According to r²SCAN+rVV10, Cs2TlAg2Br7 [I4/mmm] has an average volume of cesium atoms by Bader partitioning of 38.7 Å3, an average volume of thallium atoms by Bader partitioning of 31.9 Å3, an average volume of silver atoms by Bader partitioning of 16.8 Å3 and an average volume of bromine atoms by Bader partitioning of 35.0 Å3.
According to r²SCAN, SnSi₂₃ (tin silicide) [Pm3̄n, No. 223] has an average volume of tin atoms by Bader partitioning of 22.6 Å3 and an average volume of silicon atoms by Bader partitioning of 21.3 Å3.
According to r²SCAN+rVV10, BaAt₃ [P2₁/m, No. 11] has an average volume of barium atoms by Bader partitioning of 29.0 Å3 and an average volume of astatine atoms by Bader partitioning of 52.4 Å3.
At the r²SCAN level, intermetallic Mg₂NiPd [Fm3̄m, No. 225] shows an average volume of magnesium atoms by Bader partitioning of 5.4 Å3, an average volume of nickel atoms by Bader partitioning of 21.0 Å3 and an average volume of palladium atoms by Bader partitioning of 27.2 Å3.